Computed values

1. lead aluminum zirconium oxide PbAl2ZrO6 [R32]: DFT (LDA) theoretical VBM–CBM gap 2.08 eV